Simulation summary

## K2SrSnTe4 [I-42m], -0.75% uniaxial strain along [100]
r2SCAN results
E_strained − E_unstrained: 0.186 meV atom⁻¹
uniaxial stress (tension positive): -0.218 GPa

## Ba2CuAgCd2S5 [Cm], +2.25% biaxial strain in the (001) plane, other dimensions held
MACE-MPA-0+D3(BJ) (machine-learned potential) results
E_strained − E_unstrained: 8.198 meV atom⁻¹
⟨σ_∥⟩ (tension positive): 2.358 GPa

## ordered Ge0.3Si0.7 [Imm2], +0.5% uniaxial strain along [010]
r2SCAN results
E_strained − E_unstrained: 0.266 meV atom⁻¹
uniaxial stress (tension positive): 0.816 GPa

## Cu2ZnSnSe3Te [Cm], +1.2% biaxial strain in the (001) plane
PET-MAD-S 1.6 (machine-learned potential) results
E_strained − E_unstrained: 1.466 meV atom⁻¹
⟨σ_∥⟩ (tension positive): 0.771 GPa